rhombohedral lead(IV) sulfide (PbS₂) [R-3m, #166] / HSE / calculated energy band gap: 0.8 eV
orthorhombic perovskite calcium zirconium sulfide / DD-r2SCANH with spin-orbit coupling / calculated energy band gap: 2.2 eV
orthorhombic tungsten hexafluoride (WF₆) [Pnma, #62] / r2SCAN+rVV10 / rigidity modulus: 10 GPa / Young modulus: 25 GPa
PdSn2 [I41/acd] / r2SCAN+rVV10 / rigidity modulus: 33 GPa / Young modulus: 89 GPa